Calculated properties

Calculations on the reaction HF + Si(NH2)3(NHSi(OH)3) → Si(NH2)4 + SiF(OH)3 in aqueous solution (1 M undissociated species in pure water, implicit solvent only) with LC-ωPBE-D3(BJ)/SMD//B3LYP-D4 (remark: checked against only a few measurements; the continuum hydrates HF too weakly) yield a Gibbs free energy change for the reaction at 25 °C of -59.3 kJ mol⁻¹. Calculations on the reaction of Si(CH3)2(OSiH3)(CH2CH2CF3) with HF in water to give SiF(CH3)2(CH2CH2CF3) and SiH3(OH) (1 M undissociated species in pure water, implicit solvent only) with PBE0-D3(BJ)/SMD//B3LYP-D4 (remark: checked against only a few measurements; the continuum hydrates HF too weakly) yield a Gibbs free energy change for the reaction at 25 °C of -30.4 kJ mol⁻¹. Calculations on HF(aq) + Ga(OH)2(NHGaCl2(H2O))(H2O)(aq) → Ga(OH)2(NH2)(H2O)(aq) + GaFCl2(H2O)(aq) (1 M undissociated species in pure water, implicit solvent only) with ωB97M-V/C-PCM//B3LYP-D4 (remark: checked against only a few measurements) yield a Gibbs free energy change for the reaction at 25 °C of -27.8 kJ mol⁻¹. With PBE0-D3(BJ)/SMD//B3LYP-D4, we obtain for the aqueous reaction H3PO4 + Si(OH)3(NHSiF3) → Si(OH)3(NH2) + SiF3(OP(O)(OH)2) (undissociated molecules at 1 mol/L in pure water, no explicit solvent) (remark: checked against only a few measurements) a Gibbs free energy change for the reaction at 25 °C of -5.9 kJ mol⁻¹. Calculations on the reaction of HOCl with SiH(OH)(SiH3)2 in water to give HCl and SiH(OH)(SiH3)(OSiH3) (1 M undissociated species in pure water, implicit solvent only) with PBE0-D3(BJ)/SMD//B3LYP-D4 (remark: checked against only a few measurements) yield a Gibbs free energy change for the reaction at 25 °C of -416.5 kJ mol⁻¹. With ωB97M-V/SMD//B3LYP-D4, we obtain for the reaction of H2O2 with TiF3(NH2) in water to give NH3 and TiF3(OOH) (1 M undissociated species in pure water, implicit solvent only) (remark: checked against only a few measurements) a Gibbs free energy change for the reaction at 25 °C of -51.8 kJ mol⁻¹ and an electronic energy change of the reaction of -63.2 kJ mol⁻¹. Calculations on the aqueous reaction CH3C(O)OOH + SiF3(SiH2SiH3) → CH3COOH + SiF3(OSiH2SiH3) (undissociated molecules at 1 mol/L in pure water, no explicit solvent) with DLPNO-CCSD(T)/CBS//B3LYP-D4 plus ωB97M-V/SMD solvation (remark: checked against only a few measurements) yield a Gibbs free energy change for the reaction at 25 °C of -539.1 kJ mol⁻¹.